formula	method	remark	result
one chromium atom on an unsupported 1T-HfS2 monolayer with two sulfur vacancies, one on each side, at the closest possible distance	r²SCAN+rVV10	not checked against measurements	permeation barrier across the sheet, referenced to the landing site 1.69 eV
Ir adatom on freestanding pristine h-BN monolayer, biaxially stretched by 2%	rev-vdW-DF2 on r²SCAN+rVV10 geometries	not checked against measurements; assumes that the spin changes freely	permeation barrier across the sheet, referenced to the landing site 3.98 eV
one Mn atom on a free-standing pristine ZrS2 monolayer with the octahedral 1T structure	HSE06+rVV10 on r²SCAN+rVV10 geometries	not checked against measurements	permeation barrier across the sheet, referenced to the landing site 2.98 eV
one sodium atom on an unsupported 1T-HfS2 monolayer with two sulfur vacancies, one on each side, at the closest possible distance	RPBE on r²SCAN+rVV10 geometries	not checked against measurements	permeation barrier across the sheet, referenced to the landing site 2.31 eV; energy barrier for passing through the monolayer from its lowest-energy site 2.35 eV